crystal, space group, method, remark, net magnetization [μ_B/atom]
tetragonal LaNi4As2, "P4_2/mnm, no. 136", r²SCAN, the magnetic order is undecided, 0.08
cubic Sr6In2N, "Fm-3m, no. 225", r²SCAN, -, 0.27
tetragonal Pb3TiO5, "P4mm, no. 99", r²SCAN, -, 0.00
rhombohedral Rb3Sc2Cl9, "R-3c, no. 167", r2SCAN+rVV10, -, 0.00
tetragonal MgP2, "P4_32_12, no. 96", r²SCAN, -, 0.00
LuCo3NiB, P6/mmm, r2SCAN+rVV10, the magnetic order is undecided, 0.54
Ti2Zn2In, Cmmm, r2SCAN+rVV10, the magnetic order is undecided, 0.00
rhombohedral Pd12Cu6Sn, "R-3, no. 148", r²SCAN, -, 0.00
SrHgSiSe4, Ama2, r²SCAN, -, 0.00
hexagonal HfTiB4, "P6/mmm, no. 191", r²SCAN, -, 0.00
hexagonal Hf5GaSb3, "P6_3/mcm, no. 193", r²SCAN, -, 0.00
triclinic Ba24AuMo7O48, "P-1, no. 2", r²SCAN, -, 0.01
LaPS, Pnma, r2SCAN+rVV10, -, 0.00
rhombohedral AgScSeS, "R3m, no. 160", r2SCAN+rVV10, -, 0.00
γ-CsPbI3, Pnma, r²SCAN, -, 0.00
monoclinic Sr2Bi2O2Te3, "C2/m, no. 12", r²SCAN, -, 0.00
trigonal HgZn7Ge8Te8O48, "P312, no. 149", PBE0, -, 0.00
LiIrIn2, Fm-3m, r²SCAN, -, 0.00
trigonal CdSn2Te3, "P-3m1, no. 164", r2SCAN+rVV10, -, 0.00
Y2Zn3Si, Pmc21, r²SCAN, -, 0.00
Sr24BiSb7(BO3)8, P-3m1, r2SCANh, -, 0.00
triclinic PdZn15Sn16Sb16P16, "P1, no. 1", r2SCAN+rVV10, -, 0.00
monoclinic NaSn2Se3, "C2/m, no. 12", r2SCAN+rVV10, -, 0.00
Mg2ZrO4, C2/m, r²SCAN, -, 0.00